Relaxed structures from a DFT study of Si on Te's site in BiSbTe3 (P2/m)

They can include metastable forms and reference structures, such as a clean host or a free molecule. Learned potentials proposed many of the starting structures, and made any amorphous part.

A periodic cell (Bi10Sb10SiTe29, charge -1, net moment 1 μB), relaxed in HSE06:
50
Lattice="-7.5259 8.6777 0.0044 5.0161 4.3389 10.3884 2.5098 8.6777 -10.3928" pbc="T T T"
Bi -2.495 13.02 -8.413
Sb 1.471 10.892 -8.043
Te 0.135 8.679 -6.703
Te 0.097 13.026 -6.68
Te -3.804 15.18 -6.662
Si 3.711 10.845 -6.559
Te 2.47 8.77 -3.794
Te -1.213 6.507 -3.727
Te -1.213 10.844 -3.746
Te -5.114 13.02 -3.693
Te 2.465 13.005 -3.729
Te -1.218 15.157 -3.739
Sb 1.281 10.82 -2.13
Sb 1.21 6.437 -2.012
Bi -2.519 8.696 -1.982
Sb -6.301 10.826 -2.037
Bi -2.515 13.003 -1.993
Bi 5.098 12.99 -2.04
Sb 1.328 15.168 -2.021
Bi -2.524 17.269 -2.035
Te 0.057 4.4 -0.084
Te -3.758 6.503 -0.047
Te -0.002 8.669 -0.007
Te -3.764 10.848 -0.013
Te 3.771 10.838 -0.008
Te -0.001 13.017 0.004
Te -3.758 15.176 -0.043
Te 3.749 15.178 -0.049
Te 0.011 17.348 -0.014
Sb -1.272 6.557 1.925
Sb -1.272 10.871 1.922
Sb 6.313 10.867 1.944
Sb -1.273 15.17 1.92
Bi 2.511 8.679 2.004
Bi 2.513 13.039 1.981
Bi 2.349 4.205 2.292
Bi -5.151 8.865 2.258
Te -2.446 8.68 3.642
Te 5.119 8.677 3.623
Te -2.435 12.977 3.646
Te 1.214 10.85 3.681
Te 1.194 15.191 3.671
Te 1.162 6.525 3.75
Te 3.822 6.495 6.641
Te -3.708 10.838 6.633
Te -0.072 8.643 6.692
Te -0.074 13.03 6.703
Bi 2.492 8.706 8.41
Sb -1.287 10.863 8.37
Te -2.475 12.979 10.313

A periodic cell (Bi10Sb10SiTe29, charge -2), relaxed in HSE06:
50
Lattice="-7.5259 8.6777 0.0044 5.0161 4.3389 10.3884 2.5098 8.6777 -10.3928" pbc="T T T"
Bi -2.486 13.032 -8.412
Sb 1.558 10.908 -8.109
Te 0.134 8.643 -6.729
Te 0.116 13.047 -6.71
Te -3.812 15.194 -6.697
Si 3.719 10.863 -6.513
Te -1.217 6.495 -3.715
Te 2.433 8.698 -3.737
Te -1.208 10.828 -3.746
Te -5.109 13.017 -3.676
Te 2.449 13.012 -3.712
Te -1.207 15.163 -3.745
Sb 1.268 10.815 -2.082
Sb 1.231 6.474 -2.003
Bi -2.539 8.682 -1.988
Sb -6.307 10.844 -2.009
Bi -2.496 13.008 -2.015
Bi 5.078 12.996 -2.045
Sb 1.332 15.16 -1.988
Bi -2.514 17.26 -2.031
Te -3.741 15.187 -0.063
Te 3.745 15.166 -0.05
Te 0.031 4.374 -0.034
Te -3.768 6.506 -0.047
Te 0.008 8.673 -0.03
Te 3.763 10.83 -0.026
Te -3.76 10.859 -0.026
Te 0.017 12.998 -0.023
Te 0.017 17.352 -0.038
Sb -1.257 10.88 1.947
Sb 6.319 10.881 1.94
Sb -1.271 15.159 1.927
Sb -1.288 6.556 1.953
Bi 2.495 8.652 1.994
Bi 2.553 13.035 1.978
Bi 2.311 4.147 2.25
Bi -5.166 8.936 2.231
Te 5.116 8.65 3.6
Te -2.447 8.711 3.641
Te -2.413 12.987 3.63
Te 1.148 6.512 3.72
Te 1.22 10.841 3.67
Te 1.216 15.189 3.659
Te -3.717 10.843 6.628
Te 3.815 6.503 6.659
Te -0.078 8.667 6.719
Te -0.083 13.043 6.72
Bi 2.488 8.724 8.441
Sb -1.309 10.843 8.377
Te -2.504 13 10.337

A periodic cell (Bi10Sb10SiTe29), relaxed in DD-RSH-CAM:
50
Lattice="-7.5259 8.6777 0.0044 5.0161 4.3389 10.3884 2.5098 8.6777 -10.3928" pbc="T T T"
Bi -2.493 13.008 -8.385
Sb 1.333 10.812 -7.993
Te 0.036 8.627 -6.675
Te 0.04 12.999 -6.639
Te -3.818 15.099 -6.639
Si 3.588 10.668 -6.484
Te 2.823 9.332 -4.284
Te -1.226 10.873 -3.777
Te 2.467 13.183 -3.772
Te -1.218 6.506 -3.747
Te -5.113 12.957 -3.721
Te -1.226 15.16 -3.742
Sb 1.326 10.968 -2.3
Sb -6.297 10.769 -2.054
Bi -2.452 17.347 -2.098
Sb 1.168 6.286 -2.008
Bi -2.477 8.717 -1.954
Bi -2.529 13.009 -1.956
Bi 5.1 13.022 -2.017
Sb 1.279 15.211 -1.993
Te 0.094 4.428 -0.131
Te 0.015 12.963 -0.057
Te -3.72 6.494 -0.013
Te -0.006 8.678 0.032
Te -3.782 10.834 0.005
Te 3.761 10.832 -0.009
Te -3.791 15.106 0.04
Te 3.766 15.183 -0.049
Te -0.061 17.347 -0.012
Sb -1.257 6.584 1.911
Sb -1.278 10.809 1.907
Sb 6.259 10.832 1.925
Sb -1.297 15.152 1.943
Bi 2.524 8.683 2.017
Bi 2.471 13.013 1.985
Bi -5.171 8.754 2.286
Bi 2.384 4.202 2.462
Te 5.124 8.642 3.644
Te -2.438 8.658 3.661
Te 1.212 10.851 3.709
Te -2.438 12.952 3.72
Te 1.188 15.17 3.694
Te 1.208 6.546 3.826
Te 3.795 6.489 6.621
Te -0.079 8.664 6.674
Te -3.623 10.861 6.654
Te -0.041 13.01 6.693
Bi 2.469 8.682 8.374
Sb -1.239 10.883 8.395
Te -2.48 12.988 10.353

A periodic cell (Bi10Sb10SiTe29, charge -1, net moment 1 μB), relaxed in DD-RSH-CAM:
50
Lattice="-7.5259 8.6777 0.0044 5.0161 4.3389 10.3884 2.5098 8.6777 -10.3928" pbc="T T T"
Bi -2.491 13.022 -8.402
Sb 1.494 10.894 -8.037
Te 0.131 8.669 -6.678
Te 0.095 13.03 -6.658
Te -3.793 15.178 -6.641
Si 3.715 10.84 -6.505
Te -1.22 6.513 -3.753
Te 2.466 8.76 -3.811
Te -1.225 10.845 -3.772
Te 2.473 13.007 -3.75
Te -1.218 15.152 -3.764
Te -5.106 13.029 -3.718
Sb 1.275 10.824 -2.129
Bi 5.093 12.993 -2.054
Sb 1.215 6.452 -2.025
Bi -2.52 8.692 -1.996
Sb -6.306 10.834 -2.041
Bi -2.518 13.005 -2.008
Sb 1.324 15.167 -2.026
Bi -2.519 17.275 -2.046
Te 0.054 4.393 -0.074
Te -3.764 6.502 -0.05
Te 0.001 8.675 -0.012
Te -3.768 10.85 -0.016
Te 3.768 10.84 -0.011
Te 0.001 13.016 -0.004
Te -3.763 15.173 -0.04
Te 3.759 15.176 -0.044
Te 0.014 17.346 -0.016
Sb -1.271 6.548 1.933
Sb -1.268 10.867 1.932
Sb -1.269 15.169 1.929
Bi 2.508 8.674 2.015
Sb 6.318 10.869 1.953
Bi 2.516 13.039 1.997
Bi 2.34 4.189 2.304
Bi -5.157 8.877 2.27
Te 5.113 8.67 3.638
Te -2.449 8.679 3.659
Te 1.222 10.847 3.701
Te -2.438 12.974 3.659
Te 1.204 15.19 3.693
Te 1.171 6.525 3.772
Te 3.806 6.505 6.617
Te -3.725 10.838 6.599
Te -0.067 8.652 6.673
Te -0.073 13.034 6.687
Bi 2.497 8.702 8.4
Sb -1.291 10.858 8.358
Te -2.477 12.986 10.316

A periodic cell (Bi10Sb10SiTe29, charge -2), relaxed in DD-RSH-CAM:
50
Lattice="-7.5259 8.6777 0.0044 5.0161 4.3389 10.3884 2.5098 8.6777 -10.3928" pbc="T T T"
Bi -2.484 13.031 -8.404
Sb 1.561 10.906 -8.097
Te 0.134 8.637 -6.699
Te 0.115 13.045 -6.681
Te -3.804 15.19 -6.665
Si 3.724 10.859 -6.479
Te 2.436 8.703 -3.769
Te -1.216 10.829 -3.78
Te -1.208 15.161 -3.776
Te -1.224 6.496 -3.748
Te -5.11 13.021 -3.706
Te 2.45 13.012 -3.742
Sb 1.266 10.818 -2.085
Bi 5.073 12.997 -2.056
Sb 1.231 6.48 -2.011
Bi -2.538 8.682 -1.999
Sb -6.308 10.849 -2.013
Bi -2.499 13.007 -2.025
Sb 1.33 15.162 -1.993
Bi -2.514 17.264 -2.04
Te -3.747 15.18 -0.061
Te 0.03 4.372 -0.03
Te -3.773 6.51 -0.048
Te 0.009 8.674 -0.03
Te 3.762 10.829 -0.025
Te -3.763 10.86 -0.025
Te 0.018 12.998 -0.023
Te 3.753 15.167 -0.045
Te 0.017 17.352 -0.038
Sb -1.255 10.876 1.949
Sb 6.321 10.877 1.944
Sb -1.269 15.158 1.929
Sb -1.286 6.551 1.956
Bi 2.497 8.651 2.004
Bi 2.553 13.034 1.988
Bi -5.162 8.934 2.246
Bi 2.316 4.147 2.263
Te 5.119 8.648 3.628
Te -2.444 8.706 3.669
Te 1.224 10.842 3.703
Te -2.411 12.986 3.656
Te 1.221 15.189 3.692
Te 1.155 6.514 3.752
Te 3.807 6.508 6.626
Te -3.733 10.841 6.589
Te -0.081 8.672 6.69
Te -0.086 13.045 6.693
Bi 2.488 8.722 8.429
Sb -1.311 10.845 8.369
Te -2.505 13.005 10.34
